First-principles data

Calculations on the dissociation step *HCOOH → *HCO + *OH on F/Mo(110) with 7.1 F atoms per nm² already on the surface (in-plane cell area 1.12 nm²) with harmonic transition-state theory on rev-vdW-DF2 (remark: this method missed its lab check on clean surfaces' barriers; the layer rearranges into a higher form than its reference, and a lower one may exist; the barrier may be too high, as the path starts above the reactants' lowest state) yield a log₁₀ of the forward rate constant k_f (s⁻¹) at 200 °C of 8.6, a log₁₀ of the forward rate constant k_f (s⁻¹) at 300 °C of 9.5, a log₁₀ of the forward rate constant k_f (s⁻¹) at 400 °C of 10.1 and a 300 °C reverse rate constant per site at unit coverages, log10(k/s⁻¹) of -1.4. With harmonic transition-state theory on RPBE//rev-vdW-DF2, we obtain for the decomposition of surface-bound CH₂C(C)C(C)CH₂ to 2 surface-bound CH₂CC fragments on the Ru(101̄5) facet a log₁₀ of the forward rate constant k_f (s⁻¹) at 200 °C of 5.1, a log₁₀ of the forward rate constant k_f (s⁻¹) at 300 °C of 6.6, a log₁₀ of the forward rate constant k_f (s⁻¹) at 400 °C of 7.6 and a 300 °C reverse rate constant per site at unit coverages, log10(k/s⁻¹) of -0.2.